crystal, symmetry, case, method, remark, result
polar o-ZrO2 with 6.25% of the cations replaced by Ce, -, "film orientation (001), biaxial strain 0%, one Zr30Ce2O64 SQS, switching path: uniform, polar ↔ spacer layer swap", r2SCAN+rVV10, this method missed its lab check; real films switch at far lower fields, "intrinsic E_c from the steepest slope of the path (forward) 8.8 MV/cm; homogeneous-switching coercive field from the path's steepest slope, backward 8.5 MV/cm"
tetragonal Pd5HgSe, "P4/mmm, tetragonal", after r2SCAN structural relaxation, r²SCAN, -, ⟨v_F⟩ 4.78 ×10⁵ m/s
production of OH⁻ plus AsH by dissociative attachment of a free electron to vapor-phase AsH(OH), -, -, B2GP-PLYP-D3(BJ)//ωB97X-D3(BJ), not checked against measurements, thermodynamic threshold (T = 0 K) 1.51 eV
borophosphosilicate glass with three B and two P to 14 Si (modelled as Si28B6P4O75), -, "one Xe atom, at one cell's bottleneck, in a ring of 7 Si, 1 B, 3 P and 11 O atoms, centred 2.22 Å from the nearest atom of the undisturbed glass, closest contact Xe to O 2.84 Å", PBE0-D3(BJ) on r2SCAN+rVV10 geometries, not checked against measurements; the glass is a bond-switching model, E_a for permeation (highest transition state on the easiest route through the glass vs. the free gas) 1.56 eV; migration barrier from the lowest-energy site to the highest saddle point on the most favorable path through the glass 1.68 eV